First-principles data

When CdHgZn$_6$Te$_8$ [Cm, no. 8] (+1.5% uniaxial strain along [010]) is calculated with Stillinger-Weber (force field), the ΔE vs. the undeformed cell is 1.249 meV atom⁻¹ and the uniaxial stress (+ tensile, − compressive) is 0.929 GPa.

When alpha-Ti [P6$_3$/mmc, no. 194] (+0.5% biaxial strain in the (11-20) plane) is calculated with PET-OMat-S (machine-learned potential), the ΔE vs. the undeformed cell is 0.859 meV atom⁻¹ and the mean in-plane stress σ$_∥$ (positive = tensile) is 1.189 GPa.

When beta-Li$_3$TaO$_4$ (-3% uniaxial strain along [100], other dimensions held) is calculated with r2SCAN, the ΔE vs. the undeformed cell is 4.838 meV atom⁻¹ and the uniaxial stress (+ tensile, − compressive) is -5.331 GPa.

We ran MEAM (force field) on Ni3Ti-type TiPt$_3$ (+1.12% shear strain between [0001] and [11-20]) and found that its ΔE vs. the undeformed cell is 0.435 meV atom⁻¹ and its shear stress is 0.811 GPa.

When Ca$_2$Ga$_2$O$_5$ [Ima2, no. 46] (-2.4% uniaxial strain along [010]) is calculated with PET-OMAD-S (machine-learned potential), the ΔE vs. the undeformed cell is 3.738 meV atom⁻¹ and the uniaxial stress (+ tensile, − compressive) is -4.055 GPa.

When Hf$_2$Zr$_2$Se$_7$Te [Pm, no. 6] (-0.75% uniaxial strain along [100]) is calculated with BEEF-vdW, the ΔE vs. the undeformed cell is 0.466 meV atom⁻¹ and the uniaxial stress (+ tensile, − compressive) is -0.670 GPa.

We ran CHGNet 0.3.0 (machine-learned potential) on rutile MgF$_2$ (-2% biaxial strain in the (001) plane) and found that its ΔE vs. the undeformed cell is 4.552 meV atom⁻¹ and its mean in-plane stress σ$_∥$ (positive = tensile) is -3.375 GPa.

When CeIr$_3$ [R$\bar{3}$m, no. 166] (-0.8% uniaxial strain along [11-20]) is calculated with PET-OMat-S (machine-learned potential), the ΔE vs. the undeformed cell is 0.757 meV atom⁻¹ and the uniaxial stress (+ tensile, − compressive) is -1.639 GPa.

When MgTi2O4 [Cmcm] (+1.5% biaxial strain in the (001) plane) is calculated with PET-OMAD-S (machine-learned potential), the ΔE vs. the undeformed cell is 5.085 meV atom⁻¹ and the mean in-plane stress σ$_∥$ (positive = tensile) is 5.638 GPa.

When NiSeO$_3$ [Pnma, no. 62] (-4.5% biaxial strain in the (001) plane, other dimensions held) is calculated with MACE-MPA-0 (machine-learned potential) (remark: not the ground state), the ΔE vs. the undeformed cell is 39.60 meV atom⁻¹ and the mean in-plane stress σ$_∥$ (positive = tensile) is -13.53 GPa.

We ran EAM (force field) on Ti$_2$W$_5$ [Fmmm, no. 69] (-2.25% biaxial strain in the (001) plane, other dimensions held) and found that its ΔE vs. the undeformed cell is 30.40 meV atom⁻¹ and its mean in-plane stress σ$_∥$ (positive = tensile) is -14.01 GPa.

When Ba$_2$CuO$_3$ [Immm, no. 71] (+2.4% uniaxial strain along [010]) is calculated with PET-OMAD-S (machine-learned potential), the ΔE vs. the undeformed cell is 3.019 meV atom⁻¹ and the uniaxial stress (+ tensile, − compressive) is 2.481 GPa.